Computed values

PBEsol predicts that elpasolite caesium silver indium chloride (uniaxially strained by -2% along [111]) has a conduction-band effective mass of 0.26 m_e.

MACE-MPA-0 (machine-learned potential) gives ScInAl2O6 in R3 ((11-20) in-plane biaxial strain of -2%) an elastic strain energy of 8.039 meV/atom and an average in-plane normal stress (+ tensile, − compressive) of -6.432 GPa.

PW91 gives HfW2TaO8 in P2/m (remark: doubtful: it includes the strain energy of another functional's geometry) a formation enthalpy of -2.42 eV atom⁻¹.

MEAM (force field) predicts that PdNi in R-3m (-0.5% uniaxial strain along [11-20]) has a volume per atom of 13.2 Å³/atom.

PBEsol predicts that Mo2SiGe3 in Pm has a volume per atom of 15.1 Å³/atom.

PBE gives Sn2Si4CGe5 in P1 (under +4.5% shear between [001] and [010]) (remark: doubtful: it relaxed to a cell whose proportions differ from the given one's by over 8%) an elastic strain energy of 6.667 meV/atom and a shear stress of 2.130 GPa.

HSE06 predicts that a 2D sheet of WSeTe (uniaxially strained in-plane by -1%, normal to a shortest lattice vector) has a calculated Eg of 1.92 eV.

r2SCAN predicts that GaAlPAs in R3m has a volume per atom of 21.6 Å³/atom.

RPBE gives YCo2Ge2 in I4/mmm a calculated Eg of 0.00 eV.

GLLB-SC predicts that Pb6SeS5 in C2/m ((010) in-plane biaxial strain of +0.75%) (remark: doubtful) has a reciprocal of the direction-averaged inverse hole effective mass of 0.185 m_e.

PBEsol gives BaPbZr2O6 in Amm2 a conduction-band effective mass of 0.61 m_e.

PBE+D3 predicts that AuAlO2 in R-3m (remark: doubtful) has a DOS near EF (about ±0.2 eV) of 0.050 states/eV per atom.

PBE predicts that ScGaAl2N4 in Cm ((010) in-plane biaxial strain of +2.4%) has a maximum distance from Ga to its first-shell neighbors of 2.079 angstrom and a strain along the (010) plane normal of -1.448 %.

PBEsol gives TeSe in P4/mmm (uniaxially strained by -0.75% along [110]) a DOS near EF (about ±0.2 eV) of 0.524 states/eV per atom and a ⟨vF⟩ of 14.54 10⁵ m/s.

r2SCAN+rVV10 gives VSnSe4 in P2/m (remark: doubtful: it includes the strain energy of another functional's geometry) a formation enthalpy of -0.55 eV atom⁻¹.

mBJ gives CdZnAl4O8 in F-43m (under 20 GPa) a conduction-band effective mass of 0.43 m_e.

EAM (force field) predicts that L12 Pt3Pb has a frequency of the lowest Γ-point optical mode (negative values denote imaginary frequencies) of 32.73 cm⁻¹.

optB88-vdW gives SiSn in Pm-3m a formation enthalpy of 0.52 eV atom⁻¹.

PBE0@PBE predicts that ZrS2 in P21/c (-0.8% biaxial strain in the (010) plane) has a calculated minimum direct band gap of 2.530 eV.

vdW-DF predicts that Bi2YScO6 in P3m1 has a conduction-band effective mass of 0.48 m_e.

r2SCAN predicts that Si2VMo2N5 in R3m (+1.5% strain along [0001], no Poisson relaxation) has a calculated Eg of 0.00 eV.

LDA predicts that Si5C3Ge2 in I-4m2 has a DOS near EF (about ±0.2 eV) of 0.219 states/eV per atom.

PET-MAD-S 1.6 (machine-learned potential) gives YAlSe3 in R-3c a volume per atom of 22.9 Å³/atom.

MACE-MPA-0 (machine-learned potential) predicts that Ca2HfPbO6 in P4/mmm has a volume per atom of 14.5 Å³/atom.